Calculated properties

## K2NaTlCl6 (P21/c, #14)
r²SCAN+rVV10 results
centroid of the occupied Cl 3p PDOS (E_VBM = 0): -0.81 eV

## CsTlTe2 (I4/mcm)
r²SCAN+rVV10 results
centroid of the occupied Te 5s PDOS (E_VBM = 0): -10.16 eV
n(Te 5p) per atom summed over filled states: 4.5
centroid of the occupied Te 5p PDOS (E_VBM = 0): -1.31 eV

## CsRbSiSeS2 (C2/m, #12)
r²SCAN+rVV10 results
centroid of the occupied Se 4p PDOS (E_VBM = 0): -1.03 eV
n(S 3p) per atom summed over filled states: 4.9
centroid of the occupied S 3p PDOS (E_VBM = 0): -2.12 eV

## KSrInAs2 (C2/m)
r²SCAN+rVV10 results
centroid of the occupied As 4s PDOS (E_VBM = 0): -9.95 eV
n(As 4p) per atom summed over filled states: 4.3
centroid of the occupied As 4p PDOS (E_VBM = 0): -1.63 eV

## Ba4PbBr10 (Immm, #71)
r²SCAN+rVV10 results
centroid of the occupied Br 4p PDOS (E_VBM = 0): -1.14 eV

## Rb3CaSn2Cl9 (P-3m1, #164)
r²SCAN+rVV10 results
centroid of the occupied Cl 3p PDOS (E_VBM = 0): -3.41 eV

## LiBaGaSb2 (I-4m2, #119)
r²SCAN+rVV10 results
centroid of the occupied Sb 5s PDOS (E_VBM = 0): -9.19 eV
n(Sb 5p) per atom summed over filled states: 4.2
centroid of the occupied Sb 5p PDOS (E_VBM = 0): -2.38 eV

## KNa2SbCl6 (R3)
r²SCAN+rVV10 results
centroid of the occupied Cl 3p PDOS (E_VBM = 0): -1.94 eV

## Rb2NpBr6 (P4/mnc, #128)
r²SCAN+U results
centroid of the occupied Br 4p PDOS (E_VBM = 0): -1.19 eV

## CsYZnTe3 (Cmcm, #63)
r²SCAN+rVV10 results
centroid of the occupied Te 5s PDOS (E_VBM = 0): -10.60 eV
n(Te 5p) per atom summed over filled states: 4.9
centroid of the occupied Te 5p PDOS (E_VBM = 0): -1.91 eV

## RbAgScCl6 (C2, #5)
r²SCAN+rVV10 results
centroid of the occupied Cl 3p PDOS (E_VBM = 0): -2.07 eV

## Rb4InAsCl12 (P4/mmm, #123)
r²SCAN+rVV10 results
centroid of the occupied As 4s PDOS (E_VBM = 0): -10.23 eV
n(As 4p) per atom summed over filled states: 2.5
n(Cl 3p) per atom summed over filled states: 5.5
centroid of the occupied Cl 3p PDOS (E_VBM = 0): -1.71 eV

## KYCdCl6 (P-31c, #163)
r²SCAN+rVV10 results
centroid of the occupied Cl 3p PDOS (E_VBM = 0): -1.03 eV

## CsNaNpBr6 (P-31c, #163)
r²SCAN+U results
centroid of the occupied Br 4p PDOS (E_VBM = 0): -1.02 eV

## Y9InSi3S21 (R3, #146)
r2SCAN results
centroid of the occupied S 3p PDOS (E_VBM = 0): -2.22 eV

## BaInBi (Pnma, #62)
r²SCAN+rVV10 results
centroid of the occupied Bi 6s PDOS (E_VBM = 0): -10.79 eV
n(Bi 6p) per atom summed over filled states: 4.0
centroid of the occupied Bi 6p PDOS (E_VBM = 0): -2.15 eV